We ran DFT-r2SCAN on tetragonal RhPt<sub>2</sub>Zn<sub>4</sub> (I4/mmm, #139) and found that its Rh 4d PDOS per atom integrated over occupied states is 8.8, its DOS-weighted average of E − E<sub>F</sub> over occupied Rh 4d states is -2.38 eV, its Pt 5d PDOS per atom integrated over occupied states is 9.4, its DOS-weighted average of E − E<sub>F</sub> over occupied Pt 5d states is -3.56 eV, its Zn 3d PDOS per atom integrated over occupied states is 10 and its DOS-weighted average of E − E<sub>F</sub> over occupied Zn 3d states is -7.38 eV.
We ran DFT-r2SCAN on NiCu5Ga2 (P4/mmm) and found that its Ni 3d PDOS per atom integrated over occupied states is 9.0, its DOS-weighted average of E − E<sub>F</sub> over occupied Ni 3d states is -1.63 eV, its Cu 3d PDOS per atom integrated over occupied states is 9.7, its DOS-weighted average of E − E<sub>F</sub> over occupied Cu 3d states is -3.40 eV, its Ga 4s PDOS per atom integrated over occupied states is 1.3 and its DOS-weighted average of E − E<sub>F</sub> over occupied Ga 4s states is -7.39 eV.